First-principles data

crystal, space group, method, remark, mean electron effective mass [electron masses]
Al3GaO4, C2, DFT-LDA, doubtful, 0.92